Computed values

superlattice of alternating (100) layers of anatase TiO2 and SiO2, 1 and 1 cation planes in turn, stress-free, space group P21/m, the ideal anatase cell's axes by PBEsol on r2SCAN+rVV10 geometries (remark: this method missed its lab check) -> ion-clamped dielectric constant in the a direction 4.91, b-axis optical permittivity 5.09, ε_∞ (E ∥ c) 4.74
reaction Ru(Me-amd)2(CO)2(g) + 4 (CH3)2NNH2(g) → Ru(s) + 4 CH3NCH2(g) + 8 HCN(g) + 2 CO(g) + 11 H2(g), Me-amd: N,N'-dimethylacetamidinate by ωB97M(2) with measured sublimation enthalpies (remark: the same calculation in ωB97M-V missed its lab check) -> reaction enthalpy at 298 K 12.24 eV
fluorinated α-Al2O3(1-102), with 8.2 terminal F and 8.2 bridging F per nm², etch step *AlF3 + HCl(g) → *AlF3-Cl + H (on 1 O) (HCl splitting its H-Cl bond), 1.22 nm² slab model by RPBE//r2SCAN+rVV10 (remark: not checked against measurements; a surface atom is also pulled from its site; other bonds change too; the product isn't quite the equation's; the surface is metastable, as it has a lower form) -> relative energy of the product (separated reactants = 0) -0.73 eV
Zn-Si co-doped wurtzite AlN with 16.7% Zn and 16.7% Si on the cation sites, stress-free, Al32Zn8Si8N48 SQS supercell, one configuration, monodomain by LDA (remark: the same calculation in r2SCAN+rVV10 missed its lab check) -> d33 4.7 pm/V, d31 -2.1 pm/V, d15 -3.5 pm/V, thin-film piezoelectric coefficient d33,f along c, substrate-clamped 3.46 pm/V
non-crystalline In-Ga oxide of metal composition In:Ga = 3:1, In atom (bonded to 4 O; to 5 O without the defect; 2.17 Å from the defect) at an O vacancy holding one H (charge -1; as H on metal; the missing O was bonded to 4 In; nearest metals Ga at 1.6 Å, In at 2.2 Å, In at 2.3 Å, In at 2.6 Å and In at 3.7 Å) by HSE06 on r2SCAN geometries (remark: such values missed their lab check, which had only other elements; a learned potential made the glass; it may ionize in a larger cell; metals trap two of the electrons, and in HSE06 such forms are almost never as stable as charge +1) -> ¹¹⁵In quadrupole coupling C_Q (eQV_zz/h) 345 MHz
bulk BaF2 in Fm-3m, etch reaction BaF2(s) + 2 PEt3(g) → BaF2(PEt3)2(g) by rev-vdW-DF2//r2SCAN+rVV10 (remark: only r2SCAN+rVV10 has a lab check's verdict) -> overall reaction energy per atom removed 2.51 eV
gaseous ZrCl2Br2⁺, doublet, cation of: dibromodichlorozirconium by ωB97X-D3(BJ) -> zero-point energy 0.116 eV, lowest normal-mode frequency (harmonic) 54 cm-1, highest harmonic frequency ω_max 491 cm-1
the reaction W(N(CH3)2)2* → W(N(CH3)2)* + N(CH3)2* on Si-terminated tetragonal WSi2(112) by RPBE//rev-vdW-DF2 -> barrier height from the adsorbed reactant to the transition state 0.15 eV
CoSi in P2_13, no. 198, antisite mixing between the sublattices, long-range order parameter 0.50, where 1 is ordered and 0 random, begun with parallel moments, atoms at rest, averaged over directions by LDA + Kubo-Greenwood on PBEsol geometries (remark: not checked against measurements; the true value may be far higher, owing to localization; the lattice partly rebuilt itself on relaxing; a cell changed shape, which a film might not allow; not fully relaxed) -> spin-up residual resistivity (spin parallel to the initial moments) 500 μΩ cm, residual electrical resistivity of the down-spin subband alone (initial moments taken as spin up) 510 μΩ cm
bond scission of adsorbed CH2NC(CH3)NC that gives CHNC(CH3)NC* and H* on iridium (111) by RPBE//rev-vdW-DF2 (remark: not checked against measurements) -> ΔE_r (each adsorbed species calculated separately) -0.11 eV
HfZrO4 in P-1, no. 2, As_Hf, ordered alloy by DD-RSH-CAM -> nearest-neighbour distance d_NN of As (neighbour: O), charge +1 1.79 Å, off-centre displacement of the As atom at charge +1 0.25 Å, nearest-neighbour distance d_NN of As (neighbour: O), charge -1 1.79 Å, off-centre displacement of the As atom at charge -1 0.43 Å
mono-H-terminated Si(100)-(2×1) (one H bonded to each dimer atom), etch step F2(g) → F (on a further Si and a further Si) + F (on its neighbour Si), with the surface's Si-Si parted (the first reaction of F2 near the Ge-Si dimer bond of (*Si)2(*SiH)GeH; Ge in place of the reacting Si atom), A = 1.18 nm² per surface cell by ωB97M-V//r2SCAN+rVV10 (remark: not checked against measurements) -> energy of reaction, separated reactants to product -6.06 eV
CuAl2 in I4/mcm, interstitial I, under 1 bar each of HI and H2, if no compound forms by RPBE on rescaled r2SCAN geometries (remark: not checked against measurements; the small cell strains the interstitial, raising its energy) -> base-10 logarithm of the solid solubility of iodine at 100 °C in atoms per matrix atom -59.7, base-10 logarithm of the solid solubility of iodine at 400 °C in atoms per matrix atom -35.2, base-10 logarithm of the solid solubility of iodine at 800 °C in atoms per matrix atom -23.7
dried a-SiO2 with strained, exposed Si atoms and 1.4 free OH groups per nm², intact adsorbed RuO4, at a coverage of 0.69/nm² by r2SCAN on r2SCAN+rVV10 geometries (remark: one small patch, and a learned potential made the glass; the surface is metastable, as it has a lower form) -> ΔE_vac relative to the adsorbate-free surface -0.39 eV
a free-standing (111) film of 5 cation layers cut from polar orthorhombic (Pca21) ZrO2, polar axis c, bare by LDA on r2SCAN+rVV10 geometries (remark: not checked against measurements) -> energy of the parent bulk crystal relative to the bulk monoclinic (P21/c) phase 40.1 meV per cation, vacuum level of the positively polarized surface relative to the negatively polarized surface -1.32 eV
HfO2 in Pca21, N on O's site, charge +2, spin 1/2, on the O site with 3 Hf at a mean 2.10 Å, about C1 symmetry, nucleus: O with 4 Hf at 2.13 to 2.28 Å, 2.49 Å from the atom with the most spin by HSE06 (remark: the electron may be partly the host's own) -> principal component of A(¹⁷O) with the smallest absolute value -3.07 MHz, principal component of A(¹⁷O) with the second-largest magnitude -3.15 MHz, ¹⁷O A-tensor eigenvalue of largest magnitude -11.0 MHz, core-polarization contribution to the ¹⁷O isotropic hyperfine coupling constant 1.81 MHz
Sn on Ga's site with added H near the interface of amorphous Al2O3 on amorphous InGa3Zn2O8, 6.3 Å into the amorphous InGa3Zn2O8 from interface 1 by HISS (remark: one site in one model; one charge is only metastable; the glass itself may hold the carrier; includes a wider rearrangement of the stack; its depth differs with its charge; the same calculation in HSE06 missed its lab check) -> (+2/0) charge transition level above the a-InGa3Zn2O8 VBM 3.94 eV
amorphous Si3N4 with 4.3 NH2 and 4.3 NH per nm², reaction Mo(PhEt)2 → Mo(PhEt)* + PhEt (Mo(PhEt)2 = bis(ethylbenzene)molybdenum) at a full inhibitor layer of butanal (bound by butanal → C4H8O*; 0.9 per nm²), 1.16 nm² cell, gas at 10 Pa by transition-state theory on ωB97M-V//r2SCAN+rVV10 (remark: not checked against measurements; crowded by its periodic images; from a constrained structure, not a true saddle; its edge-sharing tetrahedra may be unusually reactive; one patch of a glass that a learned potential made; the slab has a lower form; with estimated vibrations) -> Arrhenius E_a of the reaction from the adsorbed state at 250 °C 1.74 eV, log10(k/s⁻¹) from the adsorbed state at 250 °C -5.7
gaseous IrBr4, name: iridium tetrabromide by binary-encounter-Bethe (BEB) theory on Hartree-Fock orbitals with an ωB97M-V threshold (remark: not checked against measurements; its ionization threshold is unsure; Hartree-Fock's electronic state may differ from DFT's; a ground state's spin is unsure) -> maximum total electron-impact ionization cross section 19.3 Å², electron energy at the ionization cross section maximum 66 eV
interstitial Li solute atom in hydrogen-containing amorphous silicon nitride (SiN:H, 20% H), +1 charge state, average over supercells by RPA on r2SCAN's orbitals (remark: not checked against measurements; the glass is a bond-switching model; from 1 of 4 cells) -> E_m − E_m(r2SCAN) for migration 10 Å from the lowest site 0.01 eV
monolayer MoS2 with 8.6 × 10¹⁴ cm⁻² of adsorbed oxygen, A = 1.40 nm² per surface cell by rev-vdW-DF2//r2SCAN+rVV10 (remark: a rebuilt layer, which a real surface needn't reach) -> shift of the vacuum level from the unmodified surface, relative to the potential deep in the slab 1.10 eV
(10-14) facet of NiCl2, reaction Ni* + 2 Cl* + Hhfac(g) → Ni vacancy + NiCl(hfac)(g) + HCl(g) at a top Ni atom (originally bonded to 5 Cl), A = 1.44 nm² per surface cell by HSE06-D3(BJ)//r2SCAN+rVV10 (remark: r2SCAN+rVV10 missed its lab check on which materials etch) -> overall reaction energy per atom removed 3.07 eV
isolated neutral S–Ru atom pair, in the lowest electronic state located by scalar-relativistic r2SCAN -> ε_HOMO(R = 2 Å) -5.13 eV
4H-SiC, Ca_Si, k configuration on the Si sublattice, M(q = -1) = 1 μ_B, M(q = -2) = 0 μ_B by HSE06 (remark: such values missed their lab check) -> energy released on relaxing charge state -1 from the equilibrium geometry of charge state -2 to its own 0.40 eV, S_HR in charge state -1, from the geometry of charge state -2 7.5, effective phonon energy ħΩ in charge state -1, along the -1/-2 configuration coordinate 46 meV, energy released on relaxing charge state -2 from the equilibrium geometry of charge state -1 to its own 0.46 eV, S_HR in charge state -2, from the geometry of charge state -1 8.3, effective phonon energy ħΩ in charge state -2, along the -1/-2 configuration coordinate 49 meV